Calculated properties

Formula; Space group; Theory; Bulk modulus [GPa]
LiMgHgAs; F-43m; WC; 58
AlAu6Mg; Fm-3m; PET-OMat-S (machine-learned potential); 122
Ba2La2O2Se3; C2/m; SevenNet-0 (machine-learned potential); 34
CsKTe; P42/mmc; GGA-PBEsol; 13
Hg4STe3; Cm; Stillinger-Weber (force field); 47
AlCuMg4; I422; GGA-PBEsol; 53
Ti4Se5; I4/m; GFN1-xTB (tight binding); 64
wolframite-type scandium niobate; P2/c; r²SCAN; 180
AuPSr2; R-3m; GGA-PBEsol; 35
ordered LaZnAs0.5P0.5; C2/m; GGA-PBEsol; 85
Bi4Mg2PbSi; I-4; PET-OMat-S (machine-learned potential); 30
Hf3Mo2Pd; P4/mmm; PET-MAD-S 1.6 (machine-learned potential); 142
LaNOSr; R3m; GGA-PBEsol; 106
KLiNaP; R3m; MACE-MPA-0 (machine-learned potential); 20
Ga4NP2Sb; P3m1; HISS; 92
MgTaRh2; P4/mmm; PET-OMAD-S (machine-learned potential); 136